BaMnCoP2 (I-4m2) by r²SCAN (remark: doubtful: a missing or small moment may come from starting with too little spin, or none) -> average bond length from Co to its 4 closest atoms 2.198 Å
Nb2Co3NiSi4 (C222) by GGA-PBEsol -> average bond length from Co to its 4 closest atoms 2.205 Å